First-principles data

DFT-r2SCAN gives Sr2NiPdH6 [Fm-3m] a calculated band-gap energy of 0.00 eV.
DFT-HSE06 predicts that GaAl4P5 [Cmc21] has a calculated band-gap energy of 2.51 eV.